Simulation summary

formula  symmetry  case  functional  result
Eu2AuIn3  Cmcm  -  PBE+U  unit-cell edge length a 9.940 Å; unit-cell parameter b 17.19 Å; cell parameter along the c axis 7.958 Å
Ag5PS4Cl2  Amm2  +3% uniaxial strain along [001]  PBEsol  directional harmonic mean hole mass ⟨1/mh*⟩⁻¹ 1.390 m_0; strain energy 1.398 meV atom⁻¹; σ (uniaxial, tension positive) 0.745 GPa